Calculated properties

formula  symmetry  system  theory  remark  result
Sr2Co5Cd5  P-6m2, No. 187  -  SevenNet-l3i5 (machine-learned potential)  -  B0 57 GPa
AuAgGa4  Pmn2_1, No. 31  -0.8% (010) biaxial strain  DFT-PBEsol  -  density of states within about 0.4 eV of the Fermi energy 0.324 states/eV per atom; E(ε) − E(0) 0.899 meV per atom; mean in-plane stress σ∥ (positive = tensile) -0.880 GPa
ZrNbBSi  R3m, No. 160  -  DFT-PBE  -  D_calc 5.898 g/cm^3; nearest-neighbor distance averaged over all atoms 2.420 angstrom; a 3.405 angstrom; c-axis length 18.77 angstrom; mean B-site bond distance (CN = 6) 2.371 angstrom
ordered Sc0.5Ga0.5N  R-3m, No. 166  -  DFT-PBE  -  formation energy from the elements -1.1 eV/atom
GaScO3  R-3c  -  DFT-PBE  without LO-TO splitting  highest phonon wavenumber at q = 0 (without LO–TO splitting) 637 cm⁻¹
Ag6ZnSi  Pmm2  +2.25% biaxial strain in the (001) plane, other dimensions held  DFT-r2SCAN  -  density of states within about 0.2 eV of the Fermi energy 0.240 states/eV per atom; E(ε) − E(0) 11.25 meV per atom; mean in-plane stress σ∥ (positive = tensile) 4.486 GPa
In2GaP2As  Imm2, No. 44  -  DFT-PBEsol  -  CBM effective mass 0.04 m_0
RuVO4  Cmmm, No. 65  +0.5% (001) biaxial strain  DFT-PBEsol  -  longest V bond length in the first coordination shell 1.895 angstrom; εzz (z normal to the (001) plane) -0.485 %
Ag2NiSn  F-43m, No. 216  -1.5% uniaxial deformation along [001]  PET-MAD-S 1.6 (machine-learned potential)  -  volume 16 A^3/atom
TaNiSi  F-43m, No. 216  in the unit cell of VNiSi  DFT-PBEsol  -  softest optical mode frequency at q = 0 (negative if unstable) 289.8 cm⁻¹
GeBi4Te7  P-3m1  -  GFN1-xTB (tight binding)  -  volume 29 A^3/atom
BaMnF4  Cmc2_1, No. 36  moments aligned ferromagnetically  DFT-PBE  -  magnetic moment 0.8 μB per atom
ZrTi2VSi8  Pmm2  -  DFT-PBEsol  -  density of states within about 0.4 eV of the Fermi energy 0.416 states/eV per atom
ordered GeS0.2Se0.2Te0.6  Cm, No. 8  +1% uniaxial deformation along [010]  HSEsol  -  calculated lowest direct band-gap energy E_dir 0.932 eV
Ta2WN3  P-6, No. 174  -2.25% uniaxial deformation along [0001]  DFT-PBE  -  average transverse strain 0.638 %
NaBiTi2O6  C2/m, No. 12  +2% (100) biaxial strain  DFT-r2SCAN  -  E(ε) − E(0) 5.404 meV per atom; mean in-plane stress σ∥ (positive = tensile) 2.988 GPa